CsHgF2 (P4/mmm) by r²SCAN => E$_f$ -2.03 eV per atom